DFT results

## MoSTe in P6$_{3}$mc, No. 186
vdW-DF results
C$_{33}$: 29.03 GPa
C$_{44}$: 7.39 GPa

## aluminium antimonide in F$\bar{4}$3m, No. 216
BLYP results
calculated VBM–CBM gap: 0.86 eV
lab value: band gap 1.6 eV (sphalerite, 298 K)

## Pb$_{2}$MgS$_{2}$Se in P3m1, No. 156
revTPSS results
conduction-band effective mass: 0.53 m_0

## Al$_{5}$CuCo in Cm, No. 8, uniaxial [010] strain of +1.2%
PBEsol results
cell volume per atom: 14.2 A^3/atom

## YbNaS$_{2}$ in R$\bar{3}$m, No. 166, uniaxial [0001] strain of +1%
r2SCAN results
remark: 4f levels left out
calculated direct band gap: 3.679 eV

## ZrHfSrBaO$_{6}$ in P2/m, No. 10, at 4 GPa
HSE06@PBE results
calculated VBM–CBM gap: 5.22 eV

## Cu$_{2}$AuTi in P4/mmm, No. 123, (001)-plane biaxial strain: -1%
PBEsol results
unit-cell parameter a: 3.113 Å
c: 5.760 Å
mass density: 11.07 g cm⁻³
avg. NN distance r$_{NN}$: 2.622 Å
shortest Ti–X distance (X in the first shell): 2.614 Å
maximum first-shell Ti–neighbour separation r$_{max}$: 3.113 Å

## SnZrPb$_{2}$O$_{6}$ in P4/mmm, No. 123
MACE-MPA-0 (machine-learned potential) results
remark: without LO-TO splitting
top zone-centre optical mode: 710 cm⁻¹

## NiPtCu$_{2}$ in Cmmm, No. 65
PBE results
remark: doubtful
DOS near E$_{F}$ (about ±0.2 eV): 1.126 states/eV per atom
spin polarisation in the vicinity of the Fermi level: -33.00 %

## CdMg$_{4}$O$_{5}$ in Immm, No. 71
PBEsol results
static k value: 15.4

## SnTiBa$_{2}$O$_{6}$ in P4/mmm, No. 123
TPSS results
calculated direct band gap: 2.199 eV

## Ti$_{2}$GeO$_{2}$, freestanding sheet
optB88-vdW results
ionization potential: 5.43 eV

## CSiO$_{4}$ in I$\bar{4}$, No. 82
MACE-MPA-0 (machine-learned potential) results
E$_{form}$: -1.98 eV atom⁻¹

## MoW$_{2}$Si$_{6}$ in C222, No. 21, (001)-plane biaxial strain: +1%
PBEsol results
energy relative to the unstrained structure: 3.481 meV/atom
mean in-plane stress σ$_{∥}$ (positive = tensile): 4.172 GPa

## NiPtCoFe in Pmmm, No. 47, (010) plane strained biaxially by +2.4%, remaining dimensions unchanged
LDA results
DOS near E$_{F}$ (about ±0.2 eV): 0.811 states/eV per atom
average electron speed at the Fermi level: 3.406 10⁵ m/s
spin polarisation in the vicinity of the Fermi level: -45.08 %
maximum atom-resolved spin moment: 2.860 Bohr magnetons

## Mo$_{2}$SiGe$_{3}$ in Pm, No. 6, (001)-plane biaxial strain: +1%
PET-OMat-S (machine-learned potential) results
cell volume per atom: 15.9 A^3/atom